{"formula": "Br2 Li5 N1", "sg": "#71", "case": "Se_Br defect, on 1 of 8 sublattice sites", "xc": "DFT (r2SCAN)", "calculated largest gap near EF [eV]": 2.630, "calculated energy gap between occupied and unoccupied states [eV]": 0.000}
{"formula": "Cd1 Pb2 S3", "sg": "#44", "case": "(100) slab, slab thickness = 4.2 Å", "xc": "PET-MAD-S 1.6 (machine-learned potential)", "E_surf [J/m^2]": 0.23}
{"formula": "As3 Cd6 P9 Si5 Sn1", "sg": "#1", "case": "middle impurity pair", "xc": "hybrid DFT (HSE06)", "lattice constant a [Å]": 10.60, "lattice constant b [Å]": 10.62, "cell length c [Å]": 11.61, "minimum Sn–Sn separation [Å]": 5.743}
{"formula": "In2AlAs2Sb", "sg": "Cm", "case": "(010) surface, 4.3 Å film", "xc": "hybrid DFT (HSE06)", "average nearest-neighbor distance [Å]": 2.518, "slab thickness between the outermost nuclei [Å]": 3.084, "minimum nearest-neighbour distance [Å]": 2.398}
{"formula": "K2 Pt1", "sg": "#225", "xc": "DFT (r2SCAN)", "lattice constant a [Å]": 7.547}
{"formula": "Ba1 Cu1 Ga2", "sg": "#63", "xc": "DFT (PBEsol)", "Debye temperature from elastic constants [K]": 243.8}
{"formula": "Mo1 N4 Nb2 Zr1", "sg": "#156", "case": "neutral Vac_N defect (next to 3 Mo and 3 Nb), 32-atom cell, chemical potentials of the pure elements", "xc": "DFT (r2SCAN)", "E_f [eV]": 1.46}
{"formula": "Al5 Cu1 Mn4", "sg": "#123", "case": "(110) slab, slab thickness = 3.9 Å", "xc": "hybrid DFT (HSE06)", "remark": "doubtful", "E_vac − EF [eV]": 4.32}
{"formula": "Pd8AgZn2", "sg": "Immm", "case": "(010) surface, 10.3 Å film", "xc": "hybrid DFT (HSE06)", "calculated energy gap [eV]": 0.00}
{"formula": "Nb1 O5 V1", "sg": "#11", "case": "(010) slab, slab thickness = 5.5 Å", "xc": "vdW-DF", "remark": "doubtful: it includes the strain energy of another functional's geometry", "E_surf [J/m^2]": 0.54}
{"formula": "Mg1 O2 Sn1", "sg": "#40", "case": "(010) slab, slab thickness = 9.3 Å", "xc": "HISS", "calculated smallest direct gap [eV]": 2.913}
{"formula": "Mg3 Zr4", "case": "thin (101)-oriented layer, slab thickness ca. 9 Å, Miller indices {771} in the underlying cubic lattice, Li substitution at the outermost Mg positions", "xc": "DFT (r2SCAN)", "electronic DOS in a window of about ±0.2 eV centered on the Fermi energy [states/eV per atom]": 0.996}
{"formula": "Ag1 Sc5 Se8", "sg": "#216", "xc": "DFT (PBEsol)", "average volume per atom [Å³ per atom]": 24.6}
{"formula": "Ba2 O6 Sn1 Ti1", "sg": "#225", "case": "Pb_Ba defect, on 1 of 8 sublattice sites", "xc": "HISS", "calculated largest gap near EF [eV]": 5.579, "calculated energy gap between occupied and unoccupied states [eV]": 5.579}
{"formula": "Cs1 Fe1 Li1 S2", "sg": "#67", "case": "P_S defect, on 1 of 12 sublattice sites", "xc": "DFT (r2SCAN)", "net spin magnetization integrated over the cell [μB]": 23, "maximum spin magnetic moment on a single atom [μB]": 3.397}
{"formula": "As3 Ga3 In1 Sb1", "sg": "#38", "case": "neutral Cuᵢ defect, 32-atom cell, chemical potentials of the pure elements", "xc": "r²SCAN+SOC", "remark": "doubtful: it includes the strain energy of another functional's geometry", "E_f [eV]": 1.92}